Simulation summary

When AsGeLa4Te2 (space group P2/m, No. 10) is calculated with rMS-RPBEl, the density of states within about 0.2 eV of the Fermi level is 0.333 states/eV per atom.
We ran AM05 on TiNi4Al3 (space group I4/mmm) (on the lattice of TiNi4In3) and found that its density of states within about 0.2 eV of the Fermi level is 0.514 states/eV per atom.
We ran GGA-PBEsol on CoRu7 (space group Fm-3m, No. 225) (lattice fixed to that of CoNi7) and found that its density of states within about 0.2 eV of the Fermi level is 0.690 states/eV per atom and its largest spin moment on one atom is 0.000 μB.
When Al5Cu2NiRh2 (space group Cm, No. 8) is calculated with optB86b-vdW, the density of states within about 0.2 eV of the Fermi level is 0.404 states/eV per atom.
When beta-Ge2Mo (space group I4/mmm, No. 139) (+2.4% (100) biaxial strain) is calculated with MS2, the density of states within about 0.2 eV of the Fermi level is 0.236 states/eV per atom and the mean Fermi velocity is 3.821 10⁵ m/s.
When TiMn2Se6 (space group P-3m1) is calculated with LDA, the density of states within about 0.2 eV of the Fermi level is 0.497 states/eV per atom, the spin polarisation near the Fermi level is -25.84 % and the largest spin moment on one atom is 3.043 μB.
We ran rev-vdW-DF2 on MoS4V (space group R3m, No. 160) and found that its density of states within about 0.2 eV of the Fermi level is 0.360 states/eV per atom, its spin polarisation near the Fermi level is -36.09 % and its largest spin moment on one atom is 0.644 μB.
We ran HSE on AgCu3Ga3 (space group I4mm, No. 107) (lattice fixed to that of AgCu3Al3) (remark: doubtful) and found that its density of states within about 0.2 eV of the Fermi level is 0.210 states/eV per atom.
When Hf2WAl2Ga (space group C2/m) is calculated with r²SCAN, the density of states within about 0.2 eV of the Fermi level is 0.542 states/eV per atom.
When Al5Co2NiPt2 (space group Amm2, No. 38) (+2.4% strain along the [010] axis, no transverse cell relaxation) is calculated with HSE, the density of states within about 0.2 eV of the Fermi level is 0.255 states/eV per atom and the spin polarisation near the Fermi level is -0.32 %.
When Mo2NiPt (space group Pmm2) is calculated with r²SCAN, the density of states within about 0.2 eV of the Fermi level is 0.767 states/eV per atom and the mean Fermi velocity is 3.463 10⁵ m/s.
When AuHg3Sr2 (space group Imm2, No. 44) (lattice fixed to that of Sr2AuZn3) is calculated with WC, the density of states within about 0.2 eV of the Fermi level is 0.533 states/eV per atom.
When Al2NiRu2 (space group I4mm, No. 107) (+2.4% strain along the [001] axis, no transverse cell relaxation) is calculated with LAK, the density of states within about 0.2 eV of the Fermi level is 0.943 states/eV per atom.
When Co2Fe3Mn2 (space group Cm, No. 8) (under +1.8% shear between [010] and [001]) is calculated with r²SCAN, the density of states within about 0.2 eV of the Fermi level is 0.547 states/eV per atom, the spin polarisation near the Fermi level is -48.25 % and the largest spin moment on one atom is 3.516 μB.
We ran OFR2 on C3Lu2Mo2 (space group C2/m, No. 12) (+0.75% (001) biaxial strain) and found that its density of states within about 0.2 eV of the Fermi level is 0.320 states/eV per atom.
We ran SOGGA on rock salt CoO (-1.6% (110) biaxial strain) (remark: not the ground state) and found that its density of states within about 0.2 eV of the Fermi level is 1.862 states/eV per atom, its mean Fermi velocity is 1.442 10⁵ m/s, its spin polarisation near the Fermi level is -70.22 %, its largest spin moment on one atom is 2.400 μB, its energy relative to the unstrained cell is -1.878 meV/atom and its mean in-plane stress, positive in tension is 0.805 GPa. In experiments on unstrained CoO (rock salt, Fm-3m), the ordered moment is 3.7 μB (for Co).